Q: What does GGA-PBE give for trigonal AlInNAs (space group P3m1, no. 156) (remark: doubtful: the cell and its end members may not have kept one structure)?
A: The enthalpy of mixing ΔH$_{mix}$ from the P3m1 end members Al$_2$NAs and In$_2$NAs is -72.35 meV/atom.

Q: What does GGA-PBE give for trigonal ordered Al$_{0.5}$In$_{1.5}$NAs (space group P3m1, no. 156) (remark: doubtful: the cell and its end members may not have kept one structure)?
A: The enthalpy of mixing ΔH$_{mix}$ from the P3m1 end members Al$_2$NAs and In$_2$NAs is 102.3 meV/atom.